{"formula": "GaN (wurtzite), Y content 8.33% of cation sites", "case": "(0001) film, -1% biaxial strain, one Ga44Y4N48 SQS", "xc": "DFT (LDA)", "remark": "not checked against measurements", "a-axis length [angstrom]": 3.174, "c-axis lattice parameter [angstrom]": 5.208}
{"formula": "anatase TiO2 with 2 Sb for Ti and 2 N for O in 8 formula units", "case": "lowest arrangement found, stress-free, space group Pmm2, the ideal anatase cell's axes a ≤ b", "xc": "DFT (LDA)", "remark": "not checked against measurements", "unit-cell dimension a [angstrom]": 3.746, "cell length b [angstrom]": 3.787, "c-axis lattice constant [angstrom]": 9.875, "volume per formula unit [Å3]": 35.02}
{"formula": "Al0.67Sc0.33N, layered hexagonal, buckling suppressed by constraint, B dopant on 16.7% of cation sites", "case": "lattice-matched in plane to wurtzite (0001), biaxially strained by -3%, one SQS supercell (Al24Sc16B8N48)", "xc": "DFT (r2SCAN)", "remark": "not checked against measurements", "a-axis length [angstrom]": 3.124, "c-axis lattice parameter [angstrom]": 5.065}
{"formula": "TiO2:Al,F (rutile, 1 Al_Ti + 1 F_O in 8 f.u.)", "case": "most stable configuration found, cell and ions fully relaxed, Cm symmetry, ideal rutile axes (a ≤ b)", "xc": "DFT-PBEsol", "remark": "not checked against measurements", "unit-cell dimension a [angstrom]": 4.583, "cell length b [angstrom]": 4.583, "c-axis lattice constant [angstrom]": 2.935, "volume per formula unit [Å3]": 30.81, "greatest deviation of any interaxial angle from 90° [°]": 1.0}